First-principles data

formula	space group	system	functional	formation enthalpy [eV atom⁻¹]
In<sub>8</sub>As<sub>8</sub>BrF<sub>47</sub>	#1	-	r²SCAN	-2.21
Ga<sub>2</sub>SiSe	#122	-	r²SCAN	-0.31
Ag3SbTe3	R-3	-	r²SCAN+rVV10	-0.06
Y3MnAu5	R-3	-	r²SCAN	-0.82
Mo<sub>7</sub>MnS<sub>16</sub>	#38	-	r²SCAN+rVV10	-0.90
Lu<sub>2</sub>Ge<sub>2</sub>O<sub>7</sub>	#12	-	r²SCAN	-2.79
CaCu2Al	R-3m	-	r²SCAN	-0.24
Ti<sub>12</sub>Pb<sub>7</sub>SrO<sub>32</sub>	#8	-	HSE06+D3	-2.64
Al<sub>9</sub>Pd<sub>3</sub>Tb<sub>2</sub>	#63	-	r²SCAN	-0.73
Ta<sub>2</sub>ScC<sub>3</sub>	#12	-	r²SCAN	-0.83
Rh<sub>7</sub>Cr<sub>3</sub>	#12	-	r²SCAN	-0.14
Dy<sub>5</sub>CsS<sub>8</sub>	#12	-	r²SCAN+rVV10	-2.35
NbK<sub>3</sub>Se<sub>4</sub>	#62	-	r²SCAN+rVV10	-1.31
CaB<sub>2</sub>C<sub>6</sub>	#65	-	r²SCAN	-0.22
TaSc<sub>4</sub>N<sub>5</sub>	#194	-	r²SCAN	-2.06
ordered Ge<sub>0.125</sub>Si<sub>0.875</sub>	#215	-	r²SCAN	0.00
Pb<sub>24</sub>LiO<sub>48</sub>	#81	nonmagnetic calculation	r²SCAN	-1.00
Y<sub>2</sub>Si	#63	-	PBEsol	-0.61
VIrO<sub>5</sub>	#15	-	r²SCANh	-1.55
GaScO<sub>3</sub>	#148	-	r²SCAN	-2.92
MnCrB<sub>3</sub>	#63	-	r²SCAN	-0.32
InLa<sub>5</sub>Se<sub>4</sub>	#87	-	PBEsol	-1.68
MoWZrO<sub>8</sub>	#156	-	r²SCAN+D4	-2.61
Ga<sub>2</sub>Mg<sub>2</sub>Se<sub>3</sub>S<sub>2</sub>	#164	-	r²SCAN+rVV10	-1.14